At the GGA-PBE level, Al substituting for Ni in PtNiSi2 (Pmn21) (1 in 8) shows a near-Fermi-level density of states (DOS, window half-width ≈ 0.4 eV) of 0.340 states/eV per atom.